Within r2SCAN+rVV10, the reaction SiHCl(g) → SiHCl* (addition to dangling bonds; one Si atom bonds to the bare site) at a bare Si atom on otherwise H-covered 3C-SiC(001)-2×1 (a neighbouring Si bears H, 1.52 nm² cell) is found to have a length of the new Si-Si bond in the product of 2.35 Å.
A C atom (in C13H17HfO; bonded to 3 C and Hf; one of 2 alike) of reacted Hf(MeCp)2Me(OMe) (split into C13H17HfO (on Mo and O) and CH3 (on Mo)) on Mo(110)-(2×1)-O (θ = 1/2, 3-fold hollow sites) (coverage 0.55 per nm²) was studied in RPBE ΔSCF on r2SCAN+rVV10 geometries (remark: not checked against measurements; other products may be lower), where its core-level C 1s binding-energy shift (relative to C bonded to 3 C and Hf in gaseous Hf(MeCp)2Me(OMe), after adding the adsorbate-free surface's work function) equals -0.07 eV.
Within HSE06, Pd replacing Al in wurtzite aluminum nitride (charge -1, spin 1, about Cs symmetry, nucleus: N with 4 Al at 1.90 to 1.91 Å, 3.04 Å from the atom with the most spin) is found to have an isotropic ¹⁴N hyperfine coupling a of 4.24 MHz, an axial ¹⁴N hyperfine coupling b (A∥ = a + 2b) of 0.81 MHz, a quadrupole coupling eQVzz/h of ¹⁴N of 0.15 MHz, a field-gradient asymmetry η of 0.74, a net spin on the atom (in its Voronoi cell) of 0.032 electrons and a net s spin on the atom (in its PAW sphere) of 0.003 electrons.
Interstitial F complexed with Si replacing Zr in m-zirconia (charge -1, C1 symmetry, local vibrational mode: the highest of 4, shared by the defect's Si and F) was studied in r2SCAN (remark: its lab check passed, but had no case like this), where its harmonic wavenumber equals 1066 cm-1, its harmonic wavenumber (³⁰Si in place of ²⁸Si at the defect's Si) equals 1050 cm-1 and its harmonic wavenumber (¹⁸O in place of ¹⁶O at an O 1.60 Å from the defect's Si) equals 1058 cm-1.
CH2 adsorbed on Ru(0001) precovered with 1.9 chd per nm² (1.59 nm² cell, chd: 1,3-cyclohexadiene) was studied in RPBE//rev-vdW-DF2 (remark: the same calculation in rev-vdW-DF2 missed its lab check on clean surfaces; the clean surface's cell may differ in width), where its change in adsorption energy from the clean surface (positive if weaker) equals 0.21 eV.
Within r2SCAN+rVV10, a surface Si atom (bonded to F and 2 Si, and to O of the adsorbate; 1.4 Å below the adsorbate-free surface's top heavy atom) beside reacted HCOOH (inserted into a surface Si-Si bond) on Si(100)-(2×1) with the dangling bond of every dimer atom saturated by one F (coverage 0.85 per nm²) (remark: other products may be lower) is found to have a bond length Si-F of 1.60 Å, a shortest bond length Si-Si of 2.32 Å, a longest bond length Si-Si of 2.36 Å and a bond length Si-O (to the adsorbate) of 1.64 Å.
Within r2SCAN ΔSCF on r2SCAN+rVV10 geometries, a surface O atom (bonded to H and 2 Zn; donating an H bond to O; 0.1 Å above the adsorbate-free surface's top heavy atom) beside intact adsorbed C2H4 on hydroxylated (0001) surface of wurtzite ZnO with 5.6 bridging OH groups per nm² (coverage 0.92 per nm²) (remark: the slab has an unscreened polarization field; a bond of the surface opens) is found to have a final-state (screening) part of the O 1s shift (relative to the substrate's own line) of 0.92 eV.
B(i) diffusion in palladium silicide [P-62m, No. 189] (in the fastest direction, nearly isotropic, under 1 bar each of B2H6 and H2, as if the solution stayed dilute and no compound formed) was studied in RPBE + harmonic transition-state theory on rescaled r2SCAN geometries and vibrations (remark: not checked against measurements), where its log10 of the permeability in atoms/(m s) (100 °C) equals 0.5.
Within r2SCAN on r2SCAN+rVV10 geometries, an O atom (bonded to C, and to La of the surface; accepting an H bond from O) of intact adsorbed acetylacetone (enol) on hydroxylated hexagonal La2O3(0001) with a surface OH concentration of 10.0 × 10¹⁴ cm⁻² (coverage 0.83 per nm²) (remark: one of several forms of this termination; the surface is metastable, as it has a lower form; at best metastable, as a reacted form is lower; a bond of the surface opens; a little less sure, as it converged slowly) is found to have a Bader charge of O (with the core hole, counting its charge) of -0.75 e and an adsorbate's gain of Bader electrons with the core hole (which overstates the charge transfer) of 0.19.
Within PBE0-D3(BJ)/SMD//B3LYP-D4, the aqueous reaction H2O2 + W(O)2(OH)(NHW(O)2(OH)) → W(O)2(OH)(NH2) + W(O)2(OH)(OOH) (undissociated molecules at 1 mol/L in pure water, no explicit solvent) (remark: checked against only a few measurements) is found to have a Gibbs energy of reaction at 25 °C of -30.6 kJ/mol.
The 12 Zn atoms in a-InGaZnO (In:Ga:Zn = 3:2:1) (defect-free, quenched sample 5) was studied in r2SCAN (remark: not checked against measurements; a learned potential made the glass), where its standard deviation over atoms of the initial-state Zn 1s shift equals 0.16 eV, its lowest initial-state Zn 1s binding-energy shift (relative to their mean) equals -0.25 eV and its highest initial-state Zn 1s binding-energy shift (relative to their mean) equals 0.25 eV.
Within r2SCAN on HSE06 geometries, interstitial H complexed with Ti replacing Ga in monoclinic gallium oxide (charge +1, spin 1/2, on the Ga site with 6 O at a mean 2.00 Å, about C1 symmetry, nucleus: Ga with 4 O at 1.83 to 1.88 Å, 3.46 Å from the atom with the most spin) (remark: rough, as it's sensitive to the k-mesh; the isotropic part lacks core polarization; in a test radical the isotropic part was over 25% off the all-electron value) is found to have an isotropic ⁶⁹Ga hyperfine coupling a of 22.1 MHz and an axial ⁶⁹Ga hyperfine coupling b (A∥ = a + 2b) of 0.71 MHz.
layered hexagonal AlN alloyed with Ca and Hf (8.33% and 8.33% of the cation sublattice, respectively), flat layers imposed (clamped to the wurtzite phase's (0001) plane at +1% biaxial strain, one quasi-random Al40Ca4Hf4N48 cell) was studied in PBEsol (remark: not checked against measurements), where its lattice constant a equals 3.243 Å and its lattice constant c equals 4.474 Å.
An O atom (bonded to 2 In and 1 Ga; 3.69 Å from the defect) at interstitial H (charge -1; as a hydroxyl; nearest metals In at 2.5 Å, Ga at 2.6 Å, Ga at 2.6 Å, In at 3.0 Å and Ga at 3.2 Å) in a-In-Ga-O (cation ratio In:Ga = 1:5) was studied in HSE06 on r2SCAN geometries (remark: such values missed their lab check; a learned potential made the glass; metals trap two of the electrons, and in HSE06 such forms are almost never as stable as charge +1), where its quadrupole coupling C_Q of ¹⁷O equals 4.82 MHz.
a near-interface V_Si in the ZrO2/SiO2/Si(001) gate stack (7.2 Å into the Si from interface 1, the upper (001) face of Si against SiO2, at a site bonded to 4 Si) was studied in HSE06 (remark: one site in one model), where its net spin moment (charge state +2) equals 0.00 μB and its shortest distance across the vacancy, Si-Si (charge state +2) equals 3.73 Å.
Within transition-state theory on r2SCAN+rVV10, the reaction La-O + CH3OH → La-OCH3 + H-O of one molecule with one La-O bond in La2Si2O7 with an amorphous structure (at one 2.64 Å bond picked as typical, with the attacked La bonded to 8 O, and the leaving O to 1 Si and 3 La at angles of 94°, 98° and 113° to the bond) (remark: not checked against measurements; a learned potential made the glass; other bonds change too; no tunnelling or back reaction) is found to have a log10 of the prefactor in s⁻¹ (including the zero-point term, 25 °C) of 13.4, a log10 of the prefactor in s⁻¹ (including the zero-point term, 400 °C) of 13.4 and a log10 of the prefactor in s⁻¹ (including the zero-point term, 900 °C) of 13.5.
Within DD-PBE0 on HSE06 geometries, Mn replacing Ga complexed with Mg replacing Ga in wurtzite gallium nitride (charge +1, spin 1, about Cs symmetry, nucleus: Ga with 4 N at 1.89 to 2.06 Å, 3.24 Å from the atom with the most spin, mean of 2 alike) (remark: the isotropic part lacks core polarization) is found to have an isotropic ⁶⁹Ga hyperfine coupling a of 23.5 MHz and an axial ⁶⁹Ga hyperfine coupling b (A∥ = a + 2b) of 1.78 MHz.
Within harmonic transition-state theory on rev-vdW-DF2, the Cl-transfer step from adsorbed RhCl(CO)2 to the Rh(111) surface, RhCl(CO)2* → Rh(CO)2* + Cl* (remark: this method missed its lab check on barriers; a ligand is bound by another atom than usual) is found to have a log10 of the backward rate constant in s⁻¹ (300 °C, per site at unit coverages) of 8.9.
NH3* dissociation to NH2* and H* on Ir(211) with 1.6 preadsorbed methylcyclopentadienyl groups per nm² (1.82 nm² cell) was studied in optB88-vdW//rev-vdW-DF2 (remark: the same calculation in rev-vdW-DF2 missed its lab check on clean surfaces' barriers; any barrier to entering the layer is left out), where its energy of the transition state relative to the gas-phase reactant equals -0.20 eV.
Within rev-vdW-DF2 with HSE06 band edges, Rh on Y's site in YAl3N4 [Cm] (an ordered alloy, with the pure elements as reservoirs) (remark: not checked against measurements) is found to have a formation energy with Fermi level in mid gap of 4.57 eV and a most stable charge with Fermi level in mid gap of 0.00 e.
Ru_i in amorphous Sc2O3 (charge +1, mean over cells' lowest sites) was studied in r2SCAN (remark: this method missed its lab check; a learned potential made the glass), where its distance from Ru to its nearest atom equals 2.00 Å.
Within PBEsol on r2SCAN geometries, K diffusion by exchange with a vacancy in ditungsten carbide [P-31m, No. 162] (on W's site, paired with a vacancy of W) (remark: the same calculation in r2SCAN missed its lab check) is found to have an activation energy of diffusion at a fixed vacancy concentration of 2.85 eV.
Within PBEsol, the band of the bend of OH bonded to Si (2 modes per cell) at the reacting site before the step Y-O-H* + HfCl4 → Y-O-HfCl3* + HCl (earlier: YCp3 binds at O-H and loses Cp as CpH, then H2O replaces the grafted group's Cp with OH, releasing CpH (twice)) on α-cristobalite SiO2(101) with a single-silanol density of 4.9 nm⁻² (1.6 nm² cell) (remark: not checked against measurements; one OH had gained or lost an atom beforehand, which the equation doesn't show; rough, from few k-points) is found to have an infrared intensity (per cell, summed over both in-plane directions) of 140 km/mol.
A Ga atom (bonded to 4 O; 3.97 Å from the defect) at an O vacancy with one H 3.1 Å away (charge -1; as H on metal; the missing O was bonded to 3 Ga; the metals nearest to the vacant site are Ga at 1.6 Å, Ga at 2.3 Å, Ga at 2.6 Å, Ga at 3.0 Å and Zn at 3.2 Å) in amorphous In-Ga-Zn oxide (In:Ga:Zn = 1:4:1) was studied in LAK on r2SCAN geometries (remark: such values missed their lab check; a learned potential made the glass; it may ionize in a larger cell; metals trap two of the electrons, and in HSE06 such forms are almost never as stable as charge +1; includes a lasting rearrangement of the glass), where its quadrupole coupling C_Q of ⁷¹Ga equals -14.3 MHz.